formula; case; method; remark; result
thermal ALD of CuAl2 on Al/Cu-terminated θ-CuAl2(101) from [CuI]3, then Al(C2H5)3; doses: 10 Pa for 2 s then 100 Pa for 10 s, with 5 s purges; a mean-field microkinetic model on optB88-vdW//rev-vdW-DF2 (worse than guessing on published processes); "this model missed its lab check; growth may be false or begin too cold, as the functionals may put it too far downhill; growth from the precursor alone may be false; saturation is unsure, as dense layers rebuild the surface; unlimited, CVD-like growth from an endless supply of gas, off the film's composition, with solid CuI favoured"; "net Al growth per cycle (200 °C) 2.1 atoms/nm²; net Cu growth per cycle (200 °C) 430 atoms/nm²"
thermal ALD of ZrAl3 on Al-terminated D023-ZrAl3(110) from ZrBr4, then Al(CH3CH(CH2)CH3)3; doses: 10 Pa for 2 s then 100 Pa for 10 s, with 5 s purges; a mean-field microkinetic model on optB88-vdW//rev-vdW-DF2 (worse than guessing on published processes); "this model missed its lab check; growth, off the film's composition; the co-reactant alone keeps depositing its own metal"; "net Al growth per cycle (100 °C) 2.8 atoms/nm²; net Zr growth per cycle (100 °C) 0.15 atoms/nm²"
ABC-type thermal Al3Sc ALD on Al/Sc-terminated Al3Sc(111) (A: Sc(acac)3, B: Al(CH3)3, C: H2); doses: 10 Pa for 2 s then 100 Pa for 10 s then 100 Pa for 10 s, with 5 s purges, acac: acetylacetonate; a mean-field microkinetic model on optB88-vdW//rev-vdW-DF2 (worse than guessing on published processes); "this model missed its lab check; the model has no sink for the precursor's carbon, so any that stays limits growth; saturation is unsure, as dense layers rebuild the surface; the cycles deposit an excess of the co-reactant's metal, with solid C favoured; the co-reactant alone keeps depositing its own metal; not yet steady"; net Al growth per cycle (400 °C) 1.9 atoms/nm²
NiAl ALD (thermal, substrate: Al-terminated NiAl(100), pulse 1: Ni(N,N'-dimethylacetamidinate)2, pulse 2: AlCl3, pulse 3: H2); doses: 10 Pa for 2 s then 100 Pa for 10 s then 100 Pa for 10 s, with 5 s purges, Me-amd: N,N'-dimethylacetamidinate; a mean-field microkinetic model on RPBE//rev-vdW-DF2 (worse than guessing on published processes); "this model missed its lab check; growth from the precursor alone may be false; the precursor already loosens a ligand as it lands; the model has no sink for the precursor's carbon, so any that stays limits growth; unlimited, CVD-like growth from an endless supply of gas, off the film's composition, with solid C favoured; not yet steady"; "net Al growth per cycle (200 °C) 0.43 atoms/nm²; net Ni growth per cycle (200 °C) 760 atoms/nm²"
thermal ALD of CuAl on Al/Cu-terminated η2-CuAl(001) (axes b < c < a) from [Cu(iPr-amd)]2, then Al(CH3CH(CH2)CH3)3; doses: 10 Pa for 2 s then 100 Pa for 10 s, with 5 s purges, iPr-amd: N,N'-diisopropylacetamidinate; a mean-field microkinetic model on r2SCAN+rVV10//rev-vdW-DF2 (worse than guessing on published processes); "this model missed its lab check; growth from the precursor alone may be false; the precursor already loosens a ligand as it lands; the model has no sink for the precursor's carbon, so any that stays limits growth; growth, off the film's composition; the co-reactant alone keeps depositing its own metal"; "net Al growth per cycle (100 °C) 5.0 atoms/nm²; net Cu growth per cycle (100 °C) 0.45 atoms/nm²"